DFT results

Crystal & Space group & Case & Theory & Remark & Result \\
\hline
Zn4MgSe2Te3 & No. 160 & uniaxial strain ε = +1% along [1-100] & DFT-r2SCAN & - & E(ε) − E(0) 0.537 meV atom⁻¹; applied uniaxial stress (σ > 0 for tension) 0.635 GPa \\
Zn2MgSeTe2 & No. 156 & uniaxial strain ε = +2.4% along [0001] & DFT-r2SCAN & - & E(ε) − E(0) 3.822 meV atom⁻¹; applied uniaxial stress (σ > 0 for tension) 1.851 GPa \\
zinc-blende MgSe & F-43m & +2% biaxial strain in the (110) plane & DFT-PBEsol & - & E(ε) − E(0) 4.849 meV atom⁻¹; mean biaxial stress (tension positive) 1.517 GPa \\
ceria (CeO2) & No. 225 & +3% shear deformation between [001] and [110] & PBEsol+D4 & - & E(ε) − E(0) 2.275 meV atom⁻¹; shearing stress 1.873 GPa \\
chalcopyrite InLiTe2 & - & under biaxial strain of +1.6% in the (110) plane & PET-OMat-S (machine-learned potential) & - & E(ε) − E(0) 2.255 meV atom⁻¹; mean biaxial stress (tension positive) 0.641 GPa \\
Zn4CdS2Te3 & No. 160 & under biaxial strain of -1.6% in the (10-10) plane & Stillinger-Weber (force field) & - & E(ε) − E(0) 5.399 meV atom⁻¹; mean biaxial stress (tension positive) -2.143 GPa \\
Ga2Al3PSb4 & R3m & +3% shear strain between [0001] and [11-20] & r2SCAN+D4 & - & E(ε) − E(0) 2.425 meV atom⁻¹; shearing stress 0.959 GPa \\
zincblende CdTe & No. 216 & uniaxial strain ε = +4.5% along [110] & PET-OMat-S (machine-learned potential) & - & E(ε) − E(0) 8.297 meV atom⁻¹; applied uniaxial stress (σ > 0 for tension) 1.620 GPa \\
MgCN2 & R-3m & +1% uniaxial strain along [0001] & DFT-r2SCAN & - & E(ε) − E(0) 1.254 meV atom⁻¹; applied uniaxial stress (σ > 0 for tension) 3.767 GPa \\
SnGa2Ni2 & No. 164 & -4.5% biaxial strain in (0001), no Poisson relaxation & CHGNet 0.3.0 (machine-learned potential) & - & E(ε) − E(0) 51.83 meV atom⁻¹; mean biaxial stress (tension positive) -13.52 GPa \\
InAl2N3 & P3m1 & -1.5% uniaxial strain along [0001] & PBEsol+D3(BJ) & - & E(ε) − E(0) 2.863 meV atom⁻¹; applied uniaxial stress (σ > 0 for tension) -5.061 GPa \\
Hg5SSeTe3 & R3m & -1% uniaxial strain along [0001] & Stillinger-Weber (force field) & - & E(ε) − E(0) 0.505 meV atom⁻¹; applied uniaxial stress (σ > 0 for tension) -0.524 GPa \\
CdMg4S4Se & I-4m2 & -4.5% biaxial strain in the (110) plane, other dimensions held & DFT-PBEsol & - & E(ε) − E(0) 38.58 meV atom⁻¹; mean biaxial stress (tension positive) -6.362 GPa \\
BeLiP & No. 129 & uniaxial ε_[001] = +1.5%, ε_⊥ = 0 & PET-OMAD-S (machine-learned potential) & - & E(ε) − E(0) 0.967 meV atom⁻¹; applied uniaxial stress (σ > 0 for tension) 1.621 GPa \\
CdMgRb2F6 & No. 225 & under biaxial strain of +1.5% in the (001) plane & DFT-r2SCAN & - & E(ε) − E(0) 2.923 meV atom⁻¹; mean biaxial stress (tension positive) 2.006 GPa \\
SiC & No. 44 & +3% biaxial strain in (001), no Poisson relaxation & GFN1-xTB (tight binding) & - & E(ε) − E(0) 32.57 meV atom⁻¹; mean biaxial stress (tension positive) 13.48 GPa \\
ZnRhMg & No. 38 & under biaxial strain of +2% in the (100) plane & PET-OMAD-S (machine-learned potential) & - & E(ε) − E(0) 7.746 meV atom⁻¹; mean biaxial stress (tension positive) 4.121 GPa \\
Mn4Mg4Si3Ge & No. 107 & uniaxial strain ε = +1% along [110] & DFT-HSE06 & not the ground state; doubtful & E(ε) − E(0) 0.565 meV atom⁻¹; applied uniaxial stress (σ > 0 for tension) 0.976 GPa \\
GeSi3 & Pmma & +1% uniaxial strain along [100] & GFN1-xTB (tight binding) & - & E(ε) − E(0) 0.802 meV atom⁻¹; applied uniaxial stress (σ > 0 for tension) 1.140 GPa \\
MoN2 & No. 194 & uniaxial ε_[11-20] = +2.4%, ε_⊥ = 0 & r2SCAN+rVV10 & - & E(ε) − E(0) 8.465 meV atom⁻¹; applied uniaxial stress (σ > 0 for tension) 12.21 GPa \\
SnCoMnTi & No. 216 & under biaxial strain of +3% in the (001) plane & PET-OMat-S (machine-learned potential) & - & E(ε) − E(0) 22.59 meV atom⁻¹; mean biaxial stress (tension positive) 8.144 GPa \\
PtHgCl6 & No. 12 & uniaxial strain ε = +3% along [001] & rVV10 & - & E(ε) − E(0) 1.673 meV atom⁻¹; applied uniaxial stress (σ > 0 for tension) 0.701 GPa \\
ZnMg5O6 & No. 164 & under biaxial strain of +2.25% in the (0001) plane & rigid-ion Morse (force field) & - & E(ε) − E(0) 9.923 meV atom⁻¹; mean biaxial stress (tension positive) 7.205 GPa \\
powellite (MoCaO4) & - & uniaxial strain ε = -1% along [001] & DFT (LDA) & - & E(ε) − E(0) 0.470 meV atom⁻¹; applied uniaxial stress (σ > 0 for tension) -1.244 GPa \\
Ga2BAs3 & No. 119 & +3% biaxial strain in (001), no Poisson relaxation & DFT-r2SCAN & - & E(ε) − E(0) 20.55 meV atom⁻¹; mean biaxial stress (tension positive) 5.252 GPa \\
L10 NiFe & P4/mmm & +1.5% uniaxial strain along [100] & EAM (force field) & - & E(ε) − E(0) 1.498 meV atom⁻¹; applied uniaxial stress (σ > 0 for tension) 2.927 GPa \\
ZrHfS4 & No. 164 & under biaxial strain of +1.5% in the (0001) plane & MACE-MPA-0+D3(BJ) (machine-learned potential) & - & E(ε) − E(0) 5.358 meV atom⁻¹; mean biaxial stress (tension positive) 2.529 GPa \\
alpha-Ga2O3 & - & under biaxial strain of -3.6% in the (10-10) plane & DFT-r2SCAN & - & E(ε) − E(0) 32.56 meV atom⁻¹; mean biaxial stress (tension positive) -15.38 GPa \\
Sn2PbZnP3Sb & No. 1 & under biaxial strain of +0.5% in the (100) plane & DFT-r2SCAN & - & E(ε) − E(0) 0.192 meV atom⁻¹; mean biaxial stress (tension positive) 0.222 GPa \\
Hg2Cd4S3TeSe2 & No. 8 & under biaxial strain of -3.6% in the (001) plane & DFT-PBEsol & - & E(ε) − E(0) 18.91 meV atom⁻¹; mean biaxial stress (tension positive) -3.082 GPa \\
Al5P4Sb & No. 82 & -4.5% biaxial strain in (001), no Poisson relaxation & PET-OMAD-S (machine-learned potential) & - & E(ε) − E(0) 50.99 meV atom⁻¹; mean biaxial stress (tension positive) -9.143 GPa \\
AlGaZnS2O2 & No. 5 & under biaxial strain of -2% in the (001) plane & DFT (LDA) & - & E(ε) − E(0) 7.559 meV atom⁻¹; mean biaxial stress (tension positive) -3.928 GPa \\